Calculated properties

Crystal	Symmetry	System	Theory	r2SCAN direction-averaged lattice thermal conductivity κ_L at room temperature [W m-1 K-1]	κ_lat along the lowest-conductivity axis (T = 300 K, BTE, r²SCAN) [W m-1 K-1]	Ratio of maximum to minimum directional lattice thermal conductivity at room temperature from the Boltzmann transport equation with the r2SCAN functional	Mean relative phonon linewidth at room temperature (BTE, r2SCAN) [%]	off-diagonal fraction κ_OD/κ_L at room temperature (BTE, r2SCAN) [%]
Cu2AlBS4	I-4	temperature: 300	Boltzmann equation in r2SCAN	7.3	6.75	1.23	2.0	2